Computed values

r2SCAN gives I on the C site in 3C-CSi (charge +1) a d(I–Si) for the 4 closest Si atoms of 2.44 Å and an I–Si stretching force constant for the 4 nearest Si neighbors of 8.1 eV/Å².